Computed values

When the gas-phase electron-impact dissociative ionization TaCl4I + e⁻ → Cl⁺ + TaCl3I + 2e⁻ is calculated with ωB97M-V//ωB97X-D3(BJ) (remark: not checked against measurements), the 0 K thermochemical limit for the reaction is 16.45 eV.